Computed values

DFT-LDA predicts that simple cubic Sb has an electronic density of states near the Fermi level (within about 0.2 eV) of 0.469 states/eV per atom and a Fermi velocity averaged over the Fermi surface of 16.30 10⁵ m/s. GGA-PBE gives Hf₂Ti₃N₅ (#12) (-2.4% biaxial strain in the (001) plane) an electronic density of states near the Fermi level (within about 0.2 eV) of 0.389 states/eV per atom. GGA-PBEsol predicts that ErHfC₄ (#47) (+1% biaxial strain in the (010) plane) has an electronic density of states near the Fermi level (within about 0.2 eV) of 0.885 states/eV per atom, a degree of spin polarisation around E_F of -78.44 %, a largest local spin magnetic moment μ_spin of 2.352 μB, an E_strained − E_unstrained of 3.011 meV per atom and an average in-plane stress (tensile positive) of 4.771 GPa. AM05 predicts that InSn (#221) has an electronic density of states near the Fermi level (within about 0.2 eV) of 0.506 states/eV per atom, a Fermi velocity averaged over the Fermi surface of 13.52 10⁵ m/s and an energy relative to the C222 phase of -26.93 meV per atom. GGA-PBE gives Ni3Hg2Ga (P4/mmm) an electronic density of states near the Fermi level (within about 0.2 eV) of 0.553 states/eV per atom, a Voigt–Reuss–Hill shear modulus of 33.28 GPa, a Hill-averaged Young's modulus of 91.78 GPa, a c11 of 148.9 GPa, a c12 of 123.0 GPa and a c13 of 112.5 GPa. GGA-PBE predicts that RhCo (Pm-3m) has an electronic density of states near the Fermi level (within about 0.2 eV) of 1.398 states/eV per atom, a Fermi velocity averaged over the Fermi surface of 3.142 10⁵ m/s, a degree of spin polarisation around E_F of -76.00 %, a largest local spin magnetic moment μ_spin of 2.098 μB and a total energy with respect to the CuPt structure type of 87.66 meV per atom. DFT-LDA gives rock-salt LaAs (Fm-3m) (remark: doubtful) an electronic density of states near the Fermi level (within about 0.2 eV) of 0.096 states/eV per atom. DFT-LDA gives ZrCuSiAs (#129) an electronic density of states near the Fermi level (within about 0.2 eV) of 0.186 states/eV per atom. GGA-PBEsol predicts that CoNiSi₂ (#26) (+3% biaxial strain in the (010) plane) has an electronic density of states near the Fermi level (within about 0.2 eV) of 0.373 states/eV per atom. r2SCAN meta-GGA gives Ge₂InSbTe₅ (#156) (+1.6% uniaxial strain along [1-100], other dimensions held) an electronic density of states near the Fermi level (within about 0.2 eV) of 0.266 states/eV per atom. GGA-PBE predicts that IrCu (#187) (-2.25% uniaxial strain along [1-100], other dimensions held) has an electronic density of states near the Fermi level (within about 0.2 eV) of 1.143 states/eV per atom and a Fermi velocity averaged over the Fermi surface of 3.157 10⁵ m/s. SCAN predicts that V₃MoO₆ (#146) (+2.4% biaxial strain in the (0001) plane) has an electronic density of states near the Fermi level (within about 0.2 eV) of 0.677 states/eV per atom, a degree of spin polarisation around E_F of 31.34 % and a largest local spin magnetic moment μ_spin of 1.934 μB. GGA-PBEsol predicts that ZrCu (#129) has an electronic density of states near the Fermi level (within about 0.2 eV) of 0.591 states/eV per atom and a Fermi velocity averaged over the Fermi surface of 4.728 10⁵ m/s. WC predicts that delta-TaN (#225) has an electronic density of states near the Fermi level (within about 0.2 eV) of 0.410 states/eV per atom and a Fermi velocity averaged over the Fermi surface of 9.671 10⁵ m/s. r2SCAN meta-GGA gives NbP (#225) an electronic density of states near the Fermi level (within about 0.2 eV) of 0.690 states/eV per atom and a Fermi velocity averaged over the Fermi surface of 7.349 10⁵ m/s. r2SCAN meta-GGA predicts that NbMoSe₄ (#187) has an electronic density of states near the Fermi level (within about 0.2 eV) of 0.447 states/eV per atom. DFT-LDA predicts that CaF2-type CoSi₂ (+3% uniaxial strain along [110], other dimensions held) has an electronic density of states near the Fermi level (within about 0.2 eV) of 0.345 states/eV per atom, a Fermi velocity averaged over the Fermi surface of 7.364 10⁵ m/s, an E_strained − E_unstrained of 10.25 meV per atom and a uniaxial stress σ (positive in tension) of 8.977 GPa. GGA-PBEsol predicts that Mn₆MgInC₂ (#225) (spins alternating (111) planes) has an electronic density of states near the Fermi level (within about 0.2 eV) of 0.971 states/eV per atom, a degree of spin polarisation around E_F of 0.95 %, a largest local spin magnetic moment μ_spin of 1.814 μB and a ΔE vs. FM start of 17.50 meV per Mn atom. PBEsol+D3(BJ) gives In₂PSb (#156) an electronic density of states near the Fermi level (within about 0.2 eV) of 0.049 states/eV per atom. DFT-LDA gives MnCoPdNi (Pmmm) an electronic density of states near the Fermi level (within about 0.2 eV) of 1.402 states/eV per atom, a Fermi velocity averaged over the Fermi surface of 2.222 10⁵ m/s, a degree of spin polarisation around E_F of -15.47 % and a largest local spin magnetic moment μ_spin of 3.122 μB. DFT-LDA gives NbOS (#65) (at 3 GPa) an electronic density of states near the Fermi level (within about 0.2 eV) of 0.514 states/eV per atom. GGA-PBEsol gives MgAg₂Al (#225) (on the lattice of MgAg2Cd) an electronic density of states near the Fermi level (within about 0.2 eV) of 0.237 states/eV per atom and a Fermi velocity averaged over the Fermi surface of 12.59 10⁵ m/s. RPBE+U gives HfVO₄ (#119) an electronic density of states near the Fermi level (within about 0.2 eV) of 0.575 states/eV per atom, a degree of spin polarisation around E_F of 100 % and a largest local spin magnetic moment μ_spin of 1.187 μB. LDA (VWN) gives RuPt (#166) (-0.5% biaxial strain in the (0001) plane) an electronic density of states near the Fermi level (within about 0.2 eV) of 1.425 states/eV per atom and a Fermi velocity averaged over the Fermi surface of 4.289 10⁵ m/s. r2SCAN meta-GGA predicts that Nb₂CAs MAX phase (#194) has an electronic density of states near the Fermi level (within about 0.2 eV) of 0.327 states/eV per atom. LDA (VWN) predicts that Cu₄AlSi (#187) has an electronic density of states near the Fermi level (within about 0.2 eV) of 0.284 states/eV per atom. DFT-LDA gives Hf2CoNiSi2 (R3m) an electronic density of states near the Fermi level (within about 0.2 eV) of 1.375 states/eV per atom and a largest local spin magnetic moment μ_spin of 0.000 μB. r2SCAN meta-GGA gives CoCu₂ (#139) an electronic density of states near the Fermi level (within about 0.2 eV) of 0.683 states/eV per atom, a Fermi velocity averaged over the Fermi surface of 4.042 10⁵ m/s, a degree of spin polarisation around E_F of -60.06 % and a largest local spin magnetic moment μ_spin of 1.899 μB. GGA-PBEsol gives CaCoCO₂ (#123) an electronic density of states near the Fermi level (within about 0.2 eV) of 0.647 states/eV per atom, a degree of spin polarisation around E_F of -46.22 % and a largest local spin magnetic moment μ_spin of 0.662 μB. DFT-LDA gives Mo₂Fe₂N (#123) an electronic density of states near the Fermi level (within about 0.2 eV) of 0.948 states/eV per atom, a degree of spin polarisation around E_F of 27.47 % and a largest local spin magnetic moment μ_spin of 0.684 μB. GGA-PBE predicts that TiC (#225) (on the lattice of ZrC) has an electronic density of states near the Fermi level (within about 0.2 eV) of 0.187 states/eV per atom and a Fermi velocity averaged over the Fermi surface of 5.111 10⁵ m/s. GGA-PBEsol gives a two-dimensional (2D) nanosheet of NbTeSe an electronic density of states near the Fermi level (within about 0.2 eV) of 0.927 states/eV per atom.